Simulation summary

Q: What does r2SCAN+rVV10 with HSE06 band edges give for interstitial Pt in Mg3CdTe4 (P-43m) (an ordered alloy, with the pure elements as reservoirs) (remark: a lower state may be missing; not checked against measurements)?
A: The energy of defect formation with the Fermi level at the gap centre is 1.31 eV and the defect charge state q (E_F at midgap) is 0.00 e.

Task: estimate the r2SCAN with HSE06 band edges result for the I_{Se} defect in ordered Mg0.125Zn0.875Se (F-43m, No. 216) (site 16e of an ordered alloy, 4 Zn neighbours, ⟨d⟩ = 2.47 Å, all Δμ = 0 (elemental references)) (remark: not converged with the cell's size; not checked against measurements).
Answer: energy of defect formation with the Fermi level at the gap centre 0.76 eV and defect charge state q (E_F at midgap) 1 e